Calculated properties

With MACE-MPA-0 (machine-learned potential), we obtain for LaMg3Ca2 (space group #123) an isotropic shear modulus μ (Hill approximation) of 16.92 GPa, a Young's modulus (Voigt–Reuss–Hill average) of 42.25 GPa, a single-crystal elastic constant C11 of 40.28 GPa, a single-crystal elastic constant C12 of 22.74 GPa, a single-crystal elastic constant C13 of 22.13 GPa and a single-crystal elastic constant C33 of 37.72 GPa.

With PET-OMat-S (machine-learned potential), we obtain for LaRh4Sn6 (space group I-42m) an isotropic shear modulus μ (Hill approximation) of 47.27 GPa, a Young's modulus (Voigt–Reuss–Hill average) of 123.3 GPa, a single-crystal elastic constant C11 of 187.2 GPa, a single-crystal elastic constant C12 of 55.49 GPa, a single-crystal elastic constant C13 of 62.98 GPa and a single-crystal elastic constant C33 of 207.8 GPa.

With HSE06, we obtain for Mg4SeSTe2 (space group #82) an isotropic shear modulus μ (Hill approximation) of 16.19 GPa, a Young's modulus (Voigt–Reuss–Hill average) of 43.37 GPa, a Mg2SeTe–Mg2STe mixing energy (I-42d endmembers as reference) of 1.052 meV atom⁻¹, an isotropic Poisson ratio (VRH) of 0.340, a polycrystalline longitudinal sound velocity of 4.455 km/s and a transverse acoustic velocity vT in polycrystalline form of 2.195 km/s.

With PET-OMAD-S (machine-learned potential), we obtain for Ga3AlP2Sb2 (space group #6) an isotropic shear modulus μ (Hill approximation) of 33.60 GPa, a Young's modulus (Voigt–Reuss–Hill average) of 85.39 GPa, a largest normal-mode wavenumber at the simulation cell's Brillouin-zone center of 385.0 cm⁻¹, a Ga2PSb–Al2PSb mixing energy (Pmn21 endmembers as reference) of -11.45 meV atom⁻¹, an isotropic Poisson ratio (VRH) of 0.271 and an empirically estimated Vickers hardness of 5.073 GPa.

With PET-MAD-S 1.6 (machine-learned potential), we obtain for GaZr2C (space group #166) an isotropic shear modulus μ (Hill approximation) of 82.22 GPa, a Young's modulus (Voigt–Reuss–Hill average) of 202.9 GPa, a single-crystal elastic constant C11 of 268.9 GPa, a single-crystal elastic constant C12 of 56.21 GPa, a single-crystal elastic constant C13 of 58.67 GPa and a single-crystal elastic constant C33 of 257.9 GPa.

With PET-MAD-S 1.6 (machine-learned potential), we obtain for Ti6N5 (space group #12) an isotropic shear modulus μ (Hill approximation) of 146.4 GPa, a Young's modulus (Voigt–Reuss–Hill average) of 359.8 GPa, an isotropic Poisson ratio (VRH) of 0.229, a polycrystalline longitudinal sound velocity of 8.912 km/s, a transverse acoustic velocity vT in polycrystalline form of 5.284 km/s and a ΘD (elastic) of 801.1 K.

Calculations on Al2B6N5P3 (space group #156) with PET-OMat-S (machine-learned potential) yield an isotropic shear modulus μ (Hill approximation) of 132.8 GPa, a Young's modulus (Voigt–Reuss–Hill average) of 326.2 GPa, a single-crystal elastic constant C11 of 360.0 GPa, a single-crystal elastic constant C12 of 134.8 GPa, a single-crystal elastic constant C13 of 61.17 GPa and a single-crystal elastic constant C33 of 583.5 GPa.

With PET-OMat-S (machine-learned potential), we obtain for CoCd3O4 (space group #221) (remark: not the ground state) an isotropic shear modulus μ (Hill approximation) of 44.87 GPa, a Young's modulus (Voigt–Reuss–Hill average) of 121.3 GPa, a largest normal-mode wavenumber at the simulation cell's Brillouin-zone center of 403.7 cm⁻¹, an isotropic Poisson ratio (VRH) of 0.352, a polycrystalline longitudinal sound velocity of 5.151 km/s and a transverse acoustic velocity vT in polycrystalline form of 2.462 km/s.

Calculations on TaZrSi (space group #139) with PET-OMat-S (machine-learned potential) yield an isotropic shear modulus μ (Hill approximation) of 67.99 GPa, a Young's modulus (Voigt–Reuss–Hill average) of 177.3 GPa, a single-crystal elastic constant C11 of 203.3 GPa, a single-crystal elastic constant C12 of 170.4 GPa, a single-crystal elastic constant C13 of 76.99 GPa and a single-crystal elastic constant C33 of 301.3 GPa.

With PET-MAD-S 1.6 (machine-learned potential), we obtain for PdYBC (space group #129) an isotropic shear modulus μ (Hill approximation) of 81.98 GPa, a Young's modulus (Voigt–Reuss–Hill average) of 207.5 GPa, a single-crystal elastic constant C11 of 244.7 GPa, a single-crystal elastic constant C12 of 103.6 GPa, a single-crystal elastic constant C13 of 89.08 GPa and a single-crystal elastic constant C33 of 276.7 GPa.

Calculations on Zr3PbSrO8 (space group #8) with r2SCAN yield an isotropic shear modulus μ (Hill approximation) of 42.17 GPa, a Young's modulus (Voigt–Reuss–Hill average) of 111.3 GPa, a Sr2Zr3O8–Pb2Zr3O8 mixing energy (C2/m endmembers as reference) of -0.005 meV atom⁻¹, an isotropic Poisson ratio (VRH) of 0.320, a polycrystalline longitudinal sound velocity of 5.289 km/s and a transverse acoustic velocity vT in polycrystalline form of 2.723 km/s.

With PET-OMat-S (machine-learned potential), we obtain for In3ScY2Se6 (space group #12) an isotropic shear modulus μ (Hill approximation) of 21.35 GPa, a Young's modulus (Voigt–Reuss–Hill average) of 54.03 GPa, an isotropic Poisson ratio (VRH) of 0.265, a polycrystalline longitudinal sound velocity of 3.596 km/s, a transverse acoustic velocity vT in polycrystalline form of 2.033 km/s and a ΘD (elastic) of 222.0 K.